Mo₂MgO₄ (Fd3̄m), double counting: following, kelvin: 600
functional: r2SCAN+DMFT at 600 K, paramagnetic
DMFT gap in the paramagnetic phase: 0.0 eV

Al₂Fe₃Mn₄ (P1̄), double counting: fixed, kelvin: 600
functional: r2SCAN+DMFT at 600 K with a fixed double counting, paramagnetic
DMFT gap in the paramagnetic phase: 0.0 eV
largest screened local moment along one axis from paramagnetic DMFT: 2.59 μ_B
max. local √⟨m_z²⟩ (DMFT): 3.07 μ_B

GaFe₃Si₂ (P6/mmm), double counting: fixed, kelvin: 600
functional: r2SCAN+DMFT at 600 K with a fixed double counting, paramagnetic
DMFT gap in the paramagnetic phase: 0.0 eV

Fe₇Ta₆ (R3̄m), double counting: fixed, kelvin: 600
functional: r2SCAN+DMFT at 600 K with a fixed double counting, paramagnetic
DMFT gap in the paramagnetic phase: 0.0 eV
largest screened local moment along one axis from paramagnetic DMFT: 0.72 μ_B

IrMn₂ (Cmcm), double counting: fixed, kelvin: 600
functional: r2SCAN+DMFT at 600 K with a fixed double counting, paramagnetic
DMFT gap in the paramagnetic phase: 0.0 eV
max. local √⟨m_z²⟩ (DMFT): 3.30 μ_B

PtFe₂ (I4₁/amd), double counting: fixed, kelvin: 600
functional: r2SCAN+DMFT at 600 K with a fixed double counting, paramagnetic
DMFT gap in the paramagnetic phase: 0.0 eV
max. local √⟨m_z²⟩ (DMFT): 2.61 μ_B

Mn2VGe (Fm-3m), double counting: following, kelvin: 600
functional: r2SCAN+DMFT at 600 K, paramagnetic
DMFT gap in the paramagnetic phase: 0.0 eV
largest screened local moment along one axis from paramagnetic DMFT: 0.63 μ_B
max. local √⟨m_z²⟩ (DMFT): 2.11 μ_B

Co₉Si₄B₂ (I4̄2m), double counting: fixed, kelvin: 600
functional: r2SCAN+DMFT at 600 K with a fixed double counting, paramagnetic
DMFT gap in the paramagnetic phase: 0.0 eV